According to HSE06 on r²SCAN geometries, an O atom (bonded to 1 In and 2 Ga; 3.86 Å from the defect) at an O vacancy holding one H (charge -1; as H on metal; the missing O was bonded to 3 In and 1 Ga; nearest metals In at 2.1 Å, In at 2.3 Å, Ga at 2.4 Å, In at 2.6 Å and Ga at 3.7 Å) in am-InGaZnO4 (remark: such values missed their lab check; a learned potential made the glass; metals trap two of the electrons, and in HSE06 such forms are almost never as stable as charge +1) has a nuclear quadrupole coupling constant C_Q of ¹⁷O of 5.48 MHz.